SevenNet-l3i5 (machine-learned potential) gives Pt8Ag [I4/mmm] a formation energy of 0.02 eV/atom.
r²SCAN predicts that In2Ga5Sb7 [I-4m2] has a formation energy of -0.21 eV/atom.
SevenNet-0 (machine-learned potential) predicts that Hf2PtSi2 [Immm] has a formation energy of -0.97 eV/atom.
PET-MAD-S 1.6 (machine-learned potential) predicts that SrMgAu5 [I-4m2] has a formation energy of -0.57 eV/atom.
GGA-PBEsol gives Ca3GeO [Imma] a formation energy of -1.64 eV/atom.
PET-OMat-S (machine-learned potential) gives Cs2Pb2I5Br [Amm2] a formation energy of -1.20 eV/atom.
SCAN gives ordered In0.5Ga0.5Sb [P3m1] a formation energy of -0.13 eV/atom.
r²SCAN+D3(BJ) predicts that Ga2S2Se [Imm2] (remark: doubtful: it includes the strain energy of another functional's geometry) has a formation energy of -0.81 eV/atom.
rev-vdW-DF2 gives ordered Cd0.4Hg0.6Te [R3m] (remark: doubtful: it includes the strain energy of another functional's geometry) a formation energy of -0.20 eV/atom.
MACE-MPA-0 (machine-learned potential) predicts that Sc3MnIn2 [P4/mmm] has a formation energy of -0.32 eV/atom.
GGA-PBEsol predicts that Li2ScGaTe4 [I-4] has a formation energy of -0.75 eV/atom.
MS-PBEl gives SrLaFe2O6 [Fm-3m] a formation energy of -2.19 eV/atom.
rVV10 predicts that Ti3S5Se [R3] has a formation energy of -1.38 eV/atom.
rVV10 gives HfMoS4 [C2/c] a formation energy of -1.14 eV/atom.
PET-MAD-S 1.6 (machine-learned potential) predicts that Y2Pt2Zn [Immm] has a formation energy of -1.14 eV/atom.
r²SCAN predicts that MgYAlSi2 [P3m1] has a formation energy of -0.44 eV/atom.
GGA-PBEsol gives HfZr2Rh6Ga3 [Immm] a formation energy of -0.90 eV/atom.
WC predicts that HgYAuGa [F-43m] has a formation energy of -0.55 eV/atom.
PET-MAD-S 1.6 (machine-learned potential) predicts that Na4RaP2 [R-3m] has a formation energy of -0.62 eV/atom.
vdW-DF-C09 predicts that PtNiGe2Si2 [R-3m] (remark: doubtful: it includes the strain energy of another functional's geometry) has a formation energy of -0.26 eV/atom.
GGA-PBEsol predicts that Hg3ZnTe4 [I-42m] has a formation energy of -0.21 eV/atom.
optB88-vdW predicts that ZnSn2 [Fm-3m] has a formation energy of 0.07 eV/atom.
r²SCAN gives Hg3Zn3S4Se2 [P3m1] a formation energy of -0.55 eV/atom.
r²SCAN predicts that TiMoCAs [P-6m2] has a formation energy of -0.67 eV/atom.
HSE predicts that Al2VAsO8 [F-43m] has a formation energy of -2.17 eV/atom.
r²SCAN gives Ca4SnAs [P4/mmm] a formation energy of -0.92 eV/atom.
mBEEF predicts that RhPdCuAl [F-43m] has a formation energy of -0.71 eV/atom.
LAK predicts that Na2MgI4 [I4/mmm] has a formation energy of -1.30 eV/atom.
vdW-DF2 gives ZnN2F2 [C2/m] a formation energy of -1.48 eV/atom.
HSE predicts that diplatinum silicide (Pt2Si) [I4/mmm] has a formation energy of -0.86 eV/atom. Measurements on Pt2Si (I4/mmm) find a formation enthalpy of -213 kJ/mol (298 K).
r²SCAN gives NbSi3CGe3 [R3m] a formation energy of 0.19 eV/atom.
HSE predicts that Pt3Ag [P4/mmm] has a formation energy of 0.01 eV/atom.